{"compound": "ordered Hf0.5Zr0.5Se0.5S0.5Te", "space_group": "Pm, #6", "system": "periodic 1/1 multilayer", "method": "PBE+D3(BJ)", "atomic volume [Å³ per atom]": 26}
{"compound": "SnAgPd2", "space_group": "Fm-3m, #225", "method": "PBE", "atomic volume [Å³ per atom]": 17}
{"compound": "CuNiTi2", "space_group": "P4/nmm, #129", "method": "PBEsol", "electronic density of states near the Fermi level (within about 0.4 eV) [states/eV per atom]": 0.858}
{"compound": "ordered MoTe0.5S0.5Se", "space_group": "R3m, #160", "system": "periodic 1/1 multilayer", "method": "PBE+D3(BJ)", "bulk elastic modulus [GPa]": 56}
{"compound": "ordered CdSe0.5Te0.5", "space_group": "P3m1, #156", "method": "PBEsol", "formation enthalpy [eV atom⁻¹]": -0.5}
{"compound": "ordered Ga0.75Al0.25P0.5Sb0.25As0.25", "space_group": "Pm, #6", "system": "periodic 2/2 multilayer", "method": "PET-OMat-S (machine-learned potential)", "formation enthalpy [eV atom⁻¹]": -0.3}
{"compound": "Sn5PbLa2", "space_group": "Pmmm, #47", "method": "PBEsol", "atomic volume [Å³ per atom]": 27}
{"compound": "ordered Sc0.5Al0.5BN2", "space_group": "P3m1, #156", "system": "periodic 1/1 multilayer", "method": "PET-OMAD-S (machine-learned potential)", "atomic volume [Å³ per atom]": 9}